First-principles data

## aqueous ligand exchange reaction [Ge(OH)₆]²⁻ + C₆H₆O₃ → [Ge(C₆H₅O₃)(OH)₅]²⁻ + H₂O, ligand, in any protonation state: maltolate
PBE0-D3(BJ)/SMD//B3LYP-D4 with no outer waters results
remark: not checked against measurements, and ωB97M-V/SMD's mean absolute error on binding constants is 9.3 log units
log10(K_eq) at T = 25 °C: 1.7

## the reactant complex of the gas-phase abstraction Ta(CH3O)5 + F → Ta(CH3O)4(HCHO) + HF, doublet
PBE0-D3(BJ)//ωB97X-D3(BJ) results
remark: not checked against measurements
enthalpy at 298 K with respect to the infinitely separated reactants: -238.3 kJ mol⁻¹

## diamond cubic Si, substitutional Se impurity neighboring a Ni interstitial defect, charge +1, spin 1/2, about Cs symmetry, nucleus: Si with 1 Ni at 2.31 Å, 3 Si at 2.34 to 2.36 Å and 1 Se at 2.68 Å, 4.21 Å from the atom with the most spin, mean of 2 alike
r²SCAN on HSE06 geometries results
remark: probably depends on the cell's size
Voronoi atomic spin population ρ: 0.084 electrons

## an O vacancy near the interface of amorphous Al2O3 on monolayer WSe2, 1.7 Å into the amorphous Al2O3 from interface 1, total charge 0, reaction: the O vacancy + H2 → 2 H on its cations
r²SCAN+rVV10 results
remark: one path at one site in one model; may include a change elsewhere in the stack; only H's modes are counted; not checked against measurements
zero-point vibrational energy (ZPVE) correction to the forward barrier height, with H: -0.066 eV
change in forward barrier height due to zero-point energy, deuterated: -0.047 eV
ZPVE correction to the reverse reaction barrier with H: -0.106 eV
ΔZPE of the reverse barrier with deuterium: -0.075 eV
ΔE_ZPE (reaction, H): 0.040 eV
ΔZPE of reaction for D: 0.029 eV

## α-cristobalite SiO₂(101) surface with 4.9 single silanol groups/nm², reaction O-SiMe(OMe)2* + H2O → O-SiMe(OH)(OMe)* + MeOH (co-reactant's ligand exchange; following O-H* + SiMe(OMe)3 → O-SiMe(OMe)2* + MeOH; the grafted Si is bonded to one O of the surface), in-plane supercell area of 1.63 nm²
transition-state theory on HSE06-D3(BJ)//r²SCAN+rVV10 with a ωB97M-V cluster correction results
remark: r2SCAN+rVV10 missed its lab check on barriers; a higher saddle may lie on the way
log10 of the reaction rate per free site (s⁻¹) from the gas phase at 1 Torr and 100 °C: -8.6
log10 of the reaction rate per free site (s⁻¹) from the gas phase at 1 Torr and 200 °C: -6.7
log10 of the reaction rate per free site (s⁻¹) from the gas phase at 1 Torr and 300 °C: -5.5
log10 of the reaction rate per free site (s⁻¹) from the gas phase at 1 Torr and 400 °C: -4.6
common logarithm of the rate coefficient in s⁻¹ for reaction from the adsorbed state at T = 100 °C: -6.1
common logarithm of the rate coefficient in s⁻¹ for reaction from the adsorbed state at T = 200 °C: -2.5

## rutile TiO₂ supercell (8 formula units) containing 1 oxygen vacancy and 2 Al substituting for Ti, lowest arrangement found, (101) film strained 50% of the way to the lattice of RuO2, space group P1
LDA results
remark: not checked against measurements; the film keeps a shear from its dopants' order
in-plane strain ε_∥ applied via the basal lattice parameter (> 0 for tension): -0.82 %
ε_in-plane imposed through lattice constant c (tensile strain positive): 2.57 %

## Os₂Al₃ in I4/mmm, free-standing (101) nanofilm (thickness 1.88 nm), 31 atomic planes, both surfaces truncated at the Al plane 0.59 Å above the next Al plane, current in the [1-1-1] direction at 300 K
RPBE on rescaled r²SCAN geometries results
remark: not checked against measurements; functionals differ widely on its moments
ballistic conductance per unit width at E − E_F = -0.2 eV: 6.39 G₀/nm
ballistic conductance per unit width at E − E_F = -0.1 eV: 6.01 G₀/nm
ballistic conductance per unit width at E − E_F = +0.1 eV: 4.86 G₀/nm
ballistic conductance per unit width at E − E_F = +0.2 eV: 4.47 G₀/nm

## amorphous InGaZnO4 of low density (4.75 g/cm³), O atom (bonded to 2 In and 1 Ga; 3.88 Å from the defect) at an O vacancy with one H 4.3 Å away (charge +1; as H on metal; the missing O was bonded to 2 In and 1 Ga; the metals nearest to the vacant site are Ga at 1.9 Å, In at 2.4 Å, In at 2.9 Å, Zn at 3.3 Å and Zn at 4.0 Å)
HSE06 on r²SCAN geometries results
remark: such values missed their lab check; a learned potential made the glass
¹⁷O quadrupole coupling constant (C_Q): 3.28 MHz

## hydroxylated α-Al₂O₃(1-102) with terminal and bridging OH densities of 4.1 and 4.1 nm⁻² respectively, ordered monolayer of the aminosilane C14H16F17NSi (O-H* + R-SiMe2(NMe2) → O-SiMe2R* + HNMe2, R = 1H,1H,2H,2H-perfluorodecyl), packing density 2.05 molecules/nm², 1 per supercell
optB88-vdW on rev-vdW-DF2 geometries results
remark: not checked against measurements
monolayer formation energy per molecule from the uncoated substrate and the vapor (negative values favorable): -2.09 eV

## atomic H coadsorbed with a pre-existing I adlayer (2.9 atoms nm⁻²) on Al-terminated Al₃Ta(110), in-plane cell area 1.4 nm²
RPBE//rev-vdW-DF2 results
remark: the same calculation in rev-vdW-DF2 missed its lab check on clean surfaces
formation energy with H₂(g) as the reference state: -0.21 eV
change in adsorption energy relative to the clean surface (positive = weaker binding): -0.36 eV

## HfSi₂ in Cmcm, free-standing [001] NW (diameter 0.82 nm), modeled as a periodic Hf₄Si₈ cell of 12 atoms
PBEsol on rescaled r²SCAN geometries results
remark: not checked against measurements
E − E_bulk per atom at 0 K: 1.087 eV/atom
effective surface energy γ_eff at 0 K (excess energy per nominal area): 2.25 J/m2

## wurtzite AlN, Ga substitutional on Al neighboring a vacant Al site, net magnetization 3 μB (q = 0), 2 μB (q = -1)
r²SCAN results
remark: this method missed its lab check
acceptor level (1−/0) above E_v: 1.51 eV
acceptor level (1−/0) below E_c: 3.40 eV